Computed values

ωB97M-V//r2SCAN+rVV10 run on SO2Cl2 on the (101) face of low-cristobalite SiO2 bearing 4.9 single silanol groups per nm², intact molecule, surface coverage 0.61 nm^-2 (remark: the same calculation in r2SCAN+rVV10 missed its lab check) finished: adsorption energy (negative if bound) = -0.52 eV
RPBE//rev-vdW-DF2 run on C2H2 on C-precovered Ir(111) (3.9 C/nm²), slab cell with a surface area of 1.03 nm² (remark: the same calculation in rev-vdW-DF2 missed its lab check on clean surfaces; the search may have missed a lower arrangement of the layer) finished: adsorption energy E_ads (negative = bound) = -1.75 eV, ΔΔE_ads vs. clean surface (positive = weaker binding) = 0.56 eV
rev-vdW-DF2 run on Al(CH3CH(CH2)CH3)2(Me-amd)* on Al–Co-terminated CoAl(110), Me-amd: N,N'-dimethylacetamidinate (remark: this method missed its lab check; the program warned about an electronic state) finished: adsorption energy E_ads (negative = bound) = -2.12 eV, ΔEf [Al(s), CH4(g), NH3(g), H2(g) reference] = 6.32 eV
optB88-vdW//rev-vdW-DF2 run on AlH2(CH3CH(CH3)O) adsorbed on Al-terminated γ-TiAl(110) (remark: the same calculation in rev-vdW-DF2 missed its lab check; some starts fell apart, so it may be short-lived) finished: adsorption energy E_ads (negative = bound) = -2.39 eV, ΔEf [Al(s), CH4(g), H2O(g), H2(g) reference] = -0.43 eV
r2SCAN+rVV10 run on atomic hydrogen adsorbed on the clean (0001) facet of Co, surface coverage 1.19 /nm² (remark: this method missed its lab check) finished: adsorption energy (negative if bound) = -3.00 eV, binding energy relative to ½ H2 (negative = more stable than ½ H2) = -0.67 eV
rev-vdW-DF2 run on SiH2I2 adsorbed on Ru(0001), with a full layer of H in fcc hollows, coverage 0.99 per nm², intact (remark: not checked against measurements) finished: adsorption energy (negative if bound) = -0.45 eV
RPBE-D3//r2SCAN+rVV10 run on Pt(MeCp)Me3 adsorbed on chlorinated monoclinic HfO2(-111), with 2.3 terminal Cl and 6.9 bridging Cl per nm², intact molecule, surface coverage 0.76 nm^-2 (remark: not checked against measurements) finished: adsorption energy (negative if bound) = -0.62 eV
RPBE-D3//r2SCAN+rVV10 run on C2H4 adsorbed on H-terminated Si(100)-(2×1) with one H per dimer atom, intact molecule, surface coverage 0.85 nm^-2 (remark: not checked against measurements; at best metastable, as a reacted form is lower in r2SCAN+rVV10) finished: adsorption energy (negative if bound) = -0.17 eV
r2SCAN+rVV10 run on hydroxylated α-Al2O3(0001) (15.3 bridging OH per nm²) with adsorbed Br2, intact molecule, surface coverage 0.73 nm^-2 (remark: not checked against measurements) finished: adsorption energy (negative if bound) = -0.78 eV
rev-vdW-DF2//r2SCAN+rVV10 run on SiCl4 adsorbed on a free monolayer of WS2, coverage 0.72 per nm², intact (remark: not checked against measurements) finished: adsorption energy (negative if bound) = -0.37 eV
optB88-vdW//rev-vdW-DF2 run on AlH3(N(CH3)3) adsorbed on Al/Sc-terminated Al3Sc(111) precovered with 6.9 Cl per nm², slab cell with a surface area of 1.16 nm² (remark: the same calculation in rev-vdW-DF2 missed its lab check on clean surfaces; an adsorbed state may be short-lived; it may split as it lands) finished: adsorption energy E_ads (negative = bound) = -1.30 eV, ΔΔE_ads vs. clean surface (positive = weaker binding) = 0.20 eV
vdW-DF2 run on adsorbed pyridine on the bare Rh(111) surface, intact molecule, surface coverage 1.01 nm^-2 (remark: the same calculation in r2SCAN+rVV10 missed its lab check) finished: adsorption energy (negative if bound) = -0.75 eV
ωB97M-V//r2SCAN+rVV10 run on GeH4 adsorbed on a free monolayer of MoS2, with one top S in 16 missing, coverage 0.72 per nm², intact (remark: not checked against measurements) finished: adsorption energy (negative if bound) = -0.28 eV
r2SCAN+rVV10 run on Ti(OiPr)4 adsorbed on Si0.5Ge0.5(100)-(2×1), with one H on each dimer atom, intact molecule, surface coverage 0.41 nm^-2 (remark: not checked against measurements; one random arrangement of the alloy) finished: adsorption energy (negative if bound) = -0.76 eV
optB88-vdW//rev-vdW-DF2 run on Mo(C6H6)2* on the Si-terminated hexagonal MoSi2(10-11) surface (remark: the same calculation in rev-vdW-DF2 missed its lab check) finished: adsorption energy E_ads (negative = bound) = -1.36 eV, formation energy referenced to solid Mo and gas-phase CH4 and H2 = 12.80 eV
HSE06-D3//r2SCAN+rVV10 run on AlCl3 adsorbed on the hydroxylated anatase TiO2 (001) surface (4.7 terminal OH nm⁻²), intact molecule, surface coverage 0.78 nm^-2 (remark: not checked against measurements; the real surface's reconstruction is left out; counts from the monomer, though the vapour can be largely dimers) finished: adsorption energy (negative if bound) = -2.39 eV
rev-vdW-DF2//r2SCAN+rVV10 run on atomic Cl adsorbed on β-Si3N4(0001) with 6.0 NH2 and 6.0 NH per nm², surface coverage 0.67 /nm² (remark: not checked against measurements; a self-trapped state could be lower; the gap nearly closes, so it's sensitive to the cell and method) finished: adsorption energy (negative if bound) = -1.59 eV, binding energy relative to ½ Cl2 (negative = more stable than ½ Cl2) = -0.18 eV
RPBE-D3//r2SCAN+rVV10 run on Hf(NMe2)4 adsorbed on hydroxylated wurtzite ZnO(0001), with 5.6 bridging OH per nm², coverage 0.92 per nm², intact (remark: not checked against measurements; the slab has an unscreened polarization field; a bond of the surface opens) finished: adsorption energy (negative if bound) = -3.31 eV
optB88-vdW//rev-vdW-DF2 run on AlHCl2_ads on tungsten (110) (remark: the same calculation in rev-vdW-DF2 missed its lab check) finished: adsorption energy E_ads (negative = bound) = -2.87 eV, formation energy referenced to solid Al and gas-phase HCl and H2 = -4.78 eV
RPBE//rev-vdW-DF2 run on SiCl2F2 adsorbed on Si-terminated PtSi(011) (axes b < a < c) (remark: the same calculation in rev-vdW-DF2 missed its lab check) finished: adsorption energy E_ads (negative = bound) = 0.20 eV, formation energy ΔEf with respect to gaseous HF, SiH4, HCl and H2 = -3.49 eV
RPBE//rev-vdW-DF2 run on TiCpCl3 adsorbed on N/Ti-terminated TiN(100) (remark: the same calculation in rev-vdW-DF2 missed its lab check) finished: adsorption energy E_ads (negative = bound) = -0.79 eV, ΔEf [Ti(s), CH4(g), HCl(g), H2(g) reference] = 1.30 eV
ωB97M-V//r2SCAN+rVV10 run on AlMe3 adsorbed on amorphous InGaZnO4 with 6.9 OH per nm², intact molecule, surface coverage 0.86 nm^-2 (remark: not checked against measurements; one small patch, and a learned potential made the glass; counts from the monomer, though the vapour can be largely dimers; the surface is metastable, as it has a lower form; at best metastable, as a reacted form is lower in r2SCAN+rVV10) finished: adsorption energy (negative if bound) = -1.78 eV
optB88-vdW//rev-vdW-DF2 run on cyclo[CH2CH2CH2CH2CH2CH2] adsorbate on the Al-terminated (110) surface of Al3Ti (remark: the same calculation in rev-vdW-DF2 missed its lab check) finished: adsorption energy E_ads (negative = bound) = -0.50 eV, ΔE_form (ref. CH4(g) and H2(g)) = 3.32 eV
optB88-vdW//rev-vdW-DF2 run on MoO2Cl2 on O-precovered Mo(110) (6.2 O/nm²), slab cell with a surface area of 1.12 nm² (remark: the same calculation in rev-vdW-DF2 missed its lab check on clean surfaces; the layer rearranges into a higher form than its reference, and a lower one may exist; an adsorbed state may be short-lived; it may split as it lands) finished: adsorption energy E_ads (negative = bound) = -3.84 eV, ΔΔE_ads vs. clean surface (positive = weaker binding) = 1.11 eV
rev-vdW-DF2//r2SCAN+rVV10 run on InMe3 adsorbed on AlN(0001), with NH2 on three in four of the top Al atoms and NH3 on the rest, intact molecule, surface coverage 1.00 nm^-2 (remark: not checked against measurements; the slab has an unscreened polarization field) finished: adsorption energy (negative if bound) = -0.69 eV
ωB97M-V//r2SCAN+rVV10 run on N2O on fluorinated β-phase Ga2O3(010) with terminal and bridging F densities of 2.9 and 8.7 nm⁻², intact molecule, surface coverage 0.73 nm^-2 (remark: not checked against measurements; the surface is metastable, as it has a lower form) finished: adsorption energy (negative if bound) = -0.71 eV
rev-vdW-DF2 run on AlHF2 adsorbed on Al-terminated Al3Ta(110) (remark: this method missed its lab check) finished: adsorption energy E_ads (negative = bound) = -2.09 eV, formation energy referenced to solid Al and gas-phase HF and H2 = -4.30 eV
HSE06-D3//r2SCAN+rVV10 run on SiMe3(NMe2) adsorbed on bare InP(110), intact molecule, surface coverage 0.68 nm^-2 (remark: the same calculation in r2SCAN+rVV10 missed its lab check) finished: adsorption energy (negative if bound) = -1.28 eV